According to DFT (PBEsol), Cs2NaLiH4O4 [Cm] has a ρ of 3.038 g/cm^3, a ⟨dNN⟩ of 1.466 angstrom, a cell parameter a of 9.429 angstrom, a unit-cell parameter b of 7.825 angstrom, a c of 6.357 angstrom and an interaxial angle β in the conventional cell of 122.0 degrees.